First-principles data

An O atom (of a hydroxyl; neighbours Ga at 1.89 Å (which has 5 O), Ga at 2.05 Å (5 O); H at 1.001 Å; 1.0 Å from the defect) at interstitial H (charge +1; as a hydroxyl; nearest metals Ga at 2.4 Å, Ga at 2.4 Å, Zn at 2.6 Å, Zn at 2.7 Å and In at 2.8 Å) in a-In–Ga–Zn–O with cation ratio In:Ga:Zn = 1:2:1 was studied in r2SCAN with half a core hole (remark: such values missed their lab check; a learned potential made the glass), where its shift of the onset of the O K-edge absorption (relative to the same atom without the defect) equals 1.89 eV and its shift of the centroid of the O K-edge absorption (relative to the same atom without the defect) equals 1.51 eV.